Calculated properties

* monoclinic hafnium oxide, vanadium replacing hafnium, spin state with total moment 2 μB for defect charge -1 and 3 μB for defect charge -2: DD-r2SCAN + one-dimensional multiphonon theory with HSE06 coupling (remark: other routes probably dominate; such values missed their lab check badly, and real capture can be far faster) direct multiphonon capture cross-section at 300 K (electron capture at charge -1) 5.5e-19 cm²
* beta-silicon nitride in P63/m, No. 176, point defect Se_{N}, nitrogen site having 3 silicon neighbours, mean distance 1.73 Å, excess of spin-up over spin-down worth 0 μB at charge +1 and 1 μB at charge 0, charge +1 relaxed to a metastable form: r2SCAN + one-dimensional multiphonon theory with HSE06 coupling (remark: one charge is never the lowest (negative U); one vibration describes it poorly; such values missed their lab check badly, and real capture can be far faster) direct multiphonon capture cross-section at 300 K (hole capture at charge 0) 1.9e-17 cm²
* InGaZnO4 in P2/m, Se on O's site, with its cations ordered, on the O site with 2 Ga + 2 Zn neighbours at a mean 2.03 Å, net spin 1 μB at charge +1 and 0 μB at charge 0, in a metastable form at charge 0: HISS + one-dimensional multiphonon theory with HSE06 coupling (remark: one charge is never the lowest (negative U); other routes probably dominate; depends on where the coupling is taken; such values missed their lab check badly, and real capture can be far faster) direct multiphonon capture cross-section at 300 K (electron capture at charge +1) 5.7e-21 cm²